Simulation summary

[ωB97M-V//ωB97X-D3(BJ)] reactant complex of the gas-phase oxidative addition CoCp(CO) + H2O → CoHCp(OH)(CO), S = 1 (remark: not checked against measurements): H_rel (298 K, separated reactants as zero) = -31.7 kJ mol⁻¹
[PW6B95-D3(BJ)//ωB97X-D3(BJ)] encounter complex in the gas-phase protolytic reaction of TiF4 with CH3OH yielding Ti(CH3O)F3 and HF, spin multiplicity 1 (remark: not checked against measurements): H_rel (298 K, separated reactants as zero) = -56.5 kJ mol⁻¹
[PW6B95-D3(BJ)//ωB97X-D3(BJ)] intermediate complex in the ligand exchange WF6 + BH3 → WHF5 + BH2F in the gas phase, singlet state, after bond formation but before bond cleavage (remark: not checked against measurements): H_rel (298 K, separated reactants as zero) = -25.4 kJ mol⁻¹
[r2SCAN-D4//ωB97X-D3(BJ)] product complex for the gas-phase ligand-exchange reaction NiCl2 + AlH3 → NiHCl + AlH2Cl, S = 1 (remark: not checked against measurements): H_rel (298 K, separated reactants as zero) = -191.3 kJ mol⁻¹
[ωB97M-V//ωB97X-D3(BJ)] product complex of the gas-phase protolysis Ru(EtCp)2 + N2H4 → Ru(NH2NH)(EtCp) + EtCpH, singlet; EtCpH: 1-ethylcyclopentadiene (remark: not checked against measurements): H_rel (298 K, separated reactants as zero) = 127.1 kJ mol⁻¹
[PW6B95-D3(BJ)//ωB97X-D3(BJ)] pre-reactive complex of the abstraction TiBr4 + H → TiBr3 + HBr in the gas phase, in the doublet electronic state (remark: not checked against measurements): H_rel (298 K, separated reactants as zero) = -1.4 kJ mol⁻¹
[PW6B95-D3(BJ)//ωB97X-D3(BJ)] product complex for the gas-phase ligand-exchange reaction Zn(C2H5)2 + AlH3 → ZnH(C2H5) + AlH2(C2H5), spin multiplicity 1 (remark: not checked against measurements): H_rel (298 K, separated reactants as zero) = -127.2 kJ mol⁻¹
[ωB97M-V//ωB97X-D3(BJ)] gas-phase encounter complex of WCl5 and Si(CH3)(OSiH3)3 leading to W(CH3)Cl4 and SiCl(OSiH3)3, doublet; second reactant: a molecular model of a methyl; surface modeled: a low-k organosilicate (remark: not checked against measurements; strong spin-orbit coupling is left out): H_rel (298 K, separated reactants as zero) = -53.2 kJ mol⁻¹
[PW6B95-D3(BJ)//ωB97X-D3(BJ)] the reactant complex of the gas-phase oxidative addition W(CO)5 + CH3CH2I → W(C2H5)I(CO)5, singlet (remark: not checked against measurements): H_rel (298 K, separated reactants as zero) = -107.9 kJ mol⁻¹
[ωB97M-V//ωB97X-D3(BJ)] an intermediate of the gas-phase ligand exchange TiCpCl3 + BH3 → TiHCpCl2 + BH2Cl, singlet, with both the old and the new bonds (remark: not checked against measurements): H_rel (298 K, separated reactants as zero) = -51.1 kJ mol⁻¹
[PBE0-D3(BJ)//ωB97X-D3(BJ)] reactant complex of the gas-phase reaction MoH2Cp2 + HOSiH2OSiH2OH → MoH(OSiH2OSiH2OH)Cp2 + H2, singlet; path: proton relay through the neighboring OH; second reactant: a molecular model of a pair of neighbouring silanols; surface modeled: silica (remark: not checked against measurements): H_rel (298 K, separated reactants as zero) = -61.8 kJ mol⁻¹
[r2SCAN-D4//ωB97X-D3(BJ)] reactant complex of the gas-phase ligand exchange Pt(MeCp)(CH3)3 + AlCl3 → Pt(CH3)3Cl + Al(MeCp)Cl2, spin multiplicity 1 (remark: not checked against measurements): H_rel (298 K, separated reactants as zero) = -78.0 kJ mol⁻¹